* L12 La3In [Pm-3m], +2% biaxial strain in the (110) plane, other dimensions held: MACE-MPA-0 (machine-learned potential) lowest zone-center optical phonon frequency (negative if imaginary) 37.80 cm-1
* Ru3NiSi4 [Pm, monoclinic], using the Pt3NiSi4 cell parameters: revPBE electronic density of states near the Fermi level (within about 0.2 eV) 0.780 states/eV per atom
* InGa2AlSe6 [R3], +0.8% biaxial strain in the (0001) plane: PET-MAD-S 1.6 (machine-learned potential) volume 22.5 Å^3/atom
* 24R-carborundum, (0001)-plane biaxial strain: -1.2%: GGA-PBE cell length a 3.058 Å, c-axis length 60.87 Å, density 3.241 g/cc, avg. NN distance rNN 1.878 Å, shortest Si nearest-neighbour distance 1.877 Å, longest Si bond length in the first coordination shell 1.900 Å; vs observed: unstrained SiC (21R, R3m): a = 3.08, c = 52.89 Å; unstrained SiC (6H, P63mc): density = 3210 kg/m³, or 3.21 g/cm³ (300 K)